Calculated properties

β-Si<sub>3</sub>N<sub>4</sub> (0001) surface without adsorbates, surface Si atom (bonded to 3 N, and to C of the adsorbate; 0.2 Å below the adsorbate-free surface's top heavy atom; one of 2 alike) beside reacted GaEt3 (split into C2H5Ga (on N) and 2 × C2H5 (on Si)), adsorbed at an areal density of 0.67/nm² / PBEsol ΔSCF on r²SCAN+rVV10 geometries (remark: its lab check passed, but had no case like this; the surface is metastable, as it has a lower form; other products may be lower) / Si 2p3/2 binding energy (referenced to the vacuum level of the adsorbate-free surface, calibrated to one measured line) 106.59 eV / Si 2p3/2 BE shift from the substrate signal -0.14 eV